Calculated properties

HSE06 hybrid DFT gives the (101) surface of tetragonal MgTaN2 (space group I41/amd) (7.7 Å film) (remark: doubtful: it includes the strain energy of another functional's geometry) an E_surf of 2.31 J m⁻².
optB88-vdW gives the (0001) surface of Pd3Se2 (space group R32) (5.2 Å film) a DOS within ~0.2 eV of E_F of 1.059 states/eV per atom.
r2SCAN meta-GGA predicts that the (001) surface of tetragonal Zr5Se4 (space group I4/m) (3.6 Å film) has an ionization potential (IP) of 3.60 eV.
r2SCAN meta-GGA gives a neutral Hf vacancy in Hf2Zr3MoN6 (space group P31m) (36-atom cell, from the pure elements) a formation enthalpy of 4.88 eV.
HSE06 hybrid DFT gives the (010) surface of monoclinic Sr2PbSnO6 (space group P21/c) (11.8 Å film) an ionization potential (IP) of 7.01 eV.
HSE06 hybrid DFT predicts that the (100) surface of SrPtGa3 (space group Cmcm) (6.3 Å film) (remark: doubtful: it includes the strain energy of another functional's geometry) has an E_surf of 1.09 J m⁻².
HSE06 hybrid DFT gives the (10-10) surface of trigonal Y3Sb2S (space group P-3m1) (7.2 Å film) a vacuum work function of 3.21 eV.
GGA-PBEsol gives the (110) surface of tetragonal V2Sn (space group I4/mmm) (9.1 Å film) an E_surf of 1.65 J m⁻².